Calculated properties

RbIBrCl (space group R3m) by PET-MAD-S 1.6 (machine-learned potential) → mixing energy relative to RbIBr$_2$ and RbICl$_2$ in the R$\bar{3}$m structure 3.572 meV atom⁻¹
Rb$_2$I$_2$BrCl$_3$ (space group R3m, rhombohedral) by RPA@r2SCAN → mixing energy relative to RbIBr$_2$ and RbICl$_2$ in the R$\bar{3}$m structure 3.171 meV atom⁻¹